First-principles data

r²SCAN+D4 gives TmYO2BrCl [P3m1, no. 156] (temperature: 300) a directionally averaged lattice thermal conductivity κl at 300 K for a monoisotopic composition (Peierls–Boltzmann equation, r2SCAN) of 12.04 W m⁻¹ K⁻¹, a 4ph scattering rate Γ_4ph normalised by the total rate for heat-carrying modes at 300 K (BTE with r2SCAN force constants) of 6.0 % and a Λ at κ_cum/κL = 0.5 (r2SCAN phonon BTE, 300 K) of 45.5 nm.

r²SCAN+rVV10 predicts that PtSnO3 [R-3, no. 148] (temperature: 300) has a directionally averaged lattice thermal conductivity κl at 300 K for a monoisotopic composition (Peierls–Boltzmann equation, r2SCAN) of 23.61 W m⁻¹ K⁻¹, a 4ph scattering rate Γ_4ph normalised by the total rate for heat-carrying modes at 300 K (BTE with r2SCAN force constants) of 3.0 % and a Λ at κ_cum/κL = 0.5 (r2SCAN phonon BTE, 300 K) of 161.6 nm.

r²SCAN+rVV10 predicts that WB2S4 [R-3m, no. 166] (temperature: 300) has a directionally averaged lattice thermal conductivity κl at 300 K for a monoisotopic composition (Peierls–Boltzmann equation, r2SCAN) of 178.26 W m⁻¹ K⁻¹, a 4ph scattering rate Γ_4ph normalised by the total rate for heat-carrying modes at 300 K (BTE with r2SCAN force constants) of 5.0 % and a Λ at κ_cum/κL = 0.5 (r2SCAN phonon BTE, 300 K) of 312.4 nm.

r²SCAN+rVV10 predicts that WSiP3 [R3m, no. 160] (temperature: 300) has a directionally averaged lattice thermal conductivity κl at 300 K for a monoisotopic composition (Peierls–Boltzmann equation, r2SCAN) of 67.27 W m⁻¹ K⁻¹, a 4ph scattering rate Γ_4ph normalised by the total rate for heat-carrying modes at 300 K (BTE with r2SCAN force constants) of 6.0 % and a Λ at κ_cum/κL = 0.5 (r2SCAN phonon BTE, 300 K) of 187.9 nm.

r²SCAN+rVV10 gives BSe [R-3m] (temperature: 300) a directionally averaged lattice thermal conductivity κl at 300 K for a monoisotopic composition (Peierls–Boltzmann equation, r2SCAN) of 160.01 W m⁻¹ K⁻¹, a 4ph scattering rate Γ_4ph normalised by the total rate for heat-carrying modes at 300 K (BTE with r2SCAN force constants) of 3.1 % and a Λ at κ_cum/κL = 0.5 (r2SCAN phonon BTE, 300 K) of 159.3 nm.

r2SCAN predicts that BeSi4S9 [P4_2/mnm, no. 136] (temperature: 300) has a directionally averaged lattice thermal conductivity κl at 300 K for a monoisotopic composition (Peierls–Boltzmann equation, r2SCAN) of 4.83 W m⁻¹ K⁻¹, a 4ph scattering rate Γ_4ph normalised by the total rate for heat-carrying modes at 300 K (BTE with r2SCAN force constants) of 10.5 % and a Λ at κ_cum/κL = 0.5 (r2SCAN phonon BTE, 300 K) of 41.4 nm.

r2SCAN gives CuSi2N3 [Imm2, no. 44] (temperature: 300) a directionally averaged lattice thermal conductivity κl at 300 K for a monoisotopic composition (Peierls–Boltzmann equation, r2SCAN) of 22.95 W m⁻¹ K⁻¹, a 4ph scattering rate Γ_4ph normalised by the total rate for heat-carrying modes at 300 K (BTE with r2SCAN force constants) of 15.4 % and a Λ at κ_cum/κL = 0.5 (r2SCAN phonon BTE, 300 K) of 109.7 nm.

r2SCAN gives Cs6K4Pd3Pt2C10 [Cm, no. 8] (temperature: 300) a directionally averaged lattice thermal conductivity κl at 300 K for a monoisotopic composition (Peierls–Boltzmann equation, r2SCAN) of 1.95 W m⁻¹ K⁻¹, a 4ph scattering rate Γ_4ph normalised by the total rate for heat-carrying modes at 300 K (BTE with r2SCAN force constants) of 21.7 % and a Λ at κ_cum/κL = 0.5 (r2SCAN phonon BTE, 300 K) of 8.6 nm.